First-principles data

formula & space group & system & functional & remark & result \\
\hline
β-Ga2O3 & C2/m & Mo on Ga's site, charge 0, spin 3/2, on the Ga site with 6 O at a mean 2.00 Å, about Cs symmetry, nucleus: Ga with 6 O at 1.93 to 2.09 Å, 3.12 Å from the atom with the most spin, mean of 2 alike & DD-PBE0 on HSE06 geometries & - & e²qQ/h for ⁶⁹Ga 12.1 MHz; site spin magnetisation (Voronoi-cell integration) 0.006 electrons \\
elementary step CH₃CH₂OH* → CH₃CH₂O* + H* on PF₃-covered Ir(111) with 2.9 preadsorbed PF₃ per nm² & - & 1.03 nm² cell & RPBE//rev-vdW-DF2 & any barrier to entering the layer is left out & apparent activation energy relative to the gas-phase reactant 0.87 eV \\
In-Ga-Zn oxide (amorphous, 1:1:2 metal atomic ratio) & - & hydroxyl's O at interstitial H (charge -1; with two electrons trapped on metals) & LAK ΔSCF on r2SCAN geometries & a learned potential made the glass; most sites may ionize in a larger cell; some sites aren't minima in HSE06; most sites include a lasting rearrangement of the glass; most sites are probably less stable than at charge +1 & O 1s ΔBE spread (1σ over 33 sites) 0.45 eV \\
low-density non-crystalline InGaZnO₄ (mass density 5.53 g/cm³) & - & O atom (neighbours Ga at 1.90 Å (which has 4 O), Ga at 1.97 Å (4 O), Zn at 2.09 Å (4 O), In at 2.36 Å (5 O)), defect-free, quenched sample 8, 1 eV broadening, energy scale calibrated to ZnO's measured peak & r2SCAN with a full core hole & such values missed their lab check; a learned potential made the glass & O K-edge absorption onset at a cross section of 0.25 Mb 532.96 eV; O K-edge XAS centroid (528–548 eV) 538.51 eV; photon energy of the 1st of 3 absorption maxima at the oxygen K edge 534.6 eV; energy of the 2nd of 3 maxima in the oxygen K-edge X-ray absorption spectrum 537.3 eV; O K-edge absorption peak energy (3rd of 3 peaks) 542.2 eV \\
near-interfacial V_O with a neighboring 2 O → 2 N substitution in the a-SiO₂/a-InGaZnO₄ stack (model 2) & - & 0.5 Å into the amorphous InGaZnO4 from interface 2 & DFT-r2SCAN & one site in one model; shallow levels aren't counted; involves a charge at which two N have bonded as N2 or its anion; the defect moves or rebonds away from this site; includes a wider rearrangement of the stack & stable charge state at the VBM of amorphous InGaZnO₄ 6 e \\
diffusion of the pair of substitutional B and a vacancy on Si sites in bulk C11b MoSi2 & - & - & DFT-PBEsol & not checked against measurements & activation energy for migration 0.61 eV \\
CH₃CH(CH₃)OH* → CH₃CH(CH₂)OH* + H* on Ru(0001) with 3.1 Me-amd per nm² & - & 1.59 nm² cell, Me-amd: N,N'-dimethylacetamidinate & RPBE//rev-vdW-DF2 & the barrier may be too high, as the path starts above the reactants' lowest state; the reactant is unbound in this method, so this means little & intrinsic activation energy of the surface step, from the adsorbed reactant 2.60 eV \\
Ag-substituted ScSi(010) (Sc-terminated, one Sc → Ag, site depth 4.8 Å) & - & axes c < a < b & rev-vdW-DF2 & - & height h of Ag above the top atoms of the bare surface -4.58 Å; Ag offset from the lattice site 0.25 Å; r(Ag–nearest Si) 2.58 Å; partial charge on Ag from Bader analysis -0.27 e; maximum host-atom displacement 0.08 Å \\
β-Si₃N₄(0001) with F and NH coverages of 6.0 and 6.0 nm⁻² & - & etch step (*N)2(*NH)SiF + HF(g) + NH3(g) → (*N)(*NH)SiF2 + *NH + NH3(g) (HF breaking the Si-N back bond (to *N), with NH3 as the proton's relay), 1.50 nm² cell & transition-state theory on HSE06-D3(BJ)//r2SCAN+rVV10 & r2SCAN+rVV10 missed its lab check on barriers & log10 k (k in s⁻¹, reaction from the adsorbed state, 25 °C) -10.3; log10 k (k in s⁻¹, reaction from the adsorbed state, 250 °C) -0.8; log10 k (k in s⁻¹, reaction from the adsorbed state, 600 °C) 4.3 \\
cubic InP & F-43m & interstitial copper at the 30° Shockley partial with an indium core, Burgers vector 1/6⟨112⟩, line along ⟨110⟩, glide plane (111), core structure: glide set, with its core atoms paired along the line, one defect per 16.7 Å of line & DFT-r2SCAN & - & distance between Cu and its closest neighboring atom at the core, charge +1 2.26 Å; Loewdin partial charge of the copper atom at the dislocation core, for overall defect charge +1 0.78 e; separation between the most favourable binding site and the centre of the dislocation core in charge state +1 2.3 Å; ΔV/V (Voronoi) of its most favorable site in the clean core (q = +1) 1.2 % \\
gas-phase oxidative addition of CH₄ to Ir(Me-amd)(CO) to give IrH(Me-amd)(CH₃)(CO) & - & Me-amd: N,N'-dimethylacetamidinate & ωB97X-D3(BJ) & - & reaction entropy change ΔS at 298 K and a pressure of 1 bar -139.5 J/(mol K); ΣZPE(products) − ΣZPE(reactants) 1.4 kJ/mol \\
pristine (111) facet of Al & - & ordered monolayer of the phosphonic acid C2H7O3P (R-PO(OH)2 → RPO3H* + ½ H2, R = ethyl), 4.15 molecules per nm², 2 per cell & optB88-vdW on rev-vdW-DF2 geometries & not checked against measurements; noisy by about 0.05 eV & WF of the uncoated surface 4.21 eV \\